Computed values

HISS gives tetragonal RhTiSc in P4/nmm (lattice fixed to that of ScTiCu) a calculated band gap of 0.00 eV. HSE12s gives tetragonal Mo3Nb5 in P4/mmm (remark: without LO-TO splitting) a top optical phonon of 259 cm-1. r2SCAN+SOC predicts that tetragonal Cu2Nb in I4/mmm (remark: doubtful) has a mean Fermi velocity of 5.178 10⁵ m/s. HSE06 predicts that tetragonal Zn3La2Sc in P4/mmm has an energy of formation of -0.32 eV/atom. r2SCAN predicts that rhombohedral NaYSTe in R3m (lattice fixed to that of YInSTe) has a calculated smallest direct gap of 2.178 eV. r2SCAN predicts that SrPdAuSi2 in F222 has a volume of 19.1 Å³/atom. LDA predicts that tetragonal AuTi2H2 in I4/mmm has a density of states within about 0.2 eV of the Fermi level of 0.784 states/eV per atom. SCAN+rVV10 predicts that orthorhombic Sn2HfGeO8 in Cmmm (remark: doubtful: it includes the strain energy of another functional's geometry) has an energy of formation of -2.38 eV/atom.